First-principles data

* YHf₃N₄ (R-3m, No. 166): DFT-r2SCAN atomic volume 12.2 Å3/atom
* Sb₄Te₃Se₃ (R3m, No. 160): r2SCAN+rVV10 atomic volume 30.0 Å3/atom
* AlIr2O6 (P321): DFT-r2SCAN atomic volume 9.9 Å3/atom
* Sr2GdMoO6 (P21/c): DFT-HSE06 atomic volume 14.1 Å3/atom